Rh2MnZr [P4/mmm, #123] by PET-OMat-S (machine-learned potential) -> average volume per atom 15.9 Å³ per atom
Pb2Mn [I4/mcm, #140] by MACE-MPA-0 (machine-learned potential) (remark: not the ground state) -> average volume per atom 24.5 Å³ per atom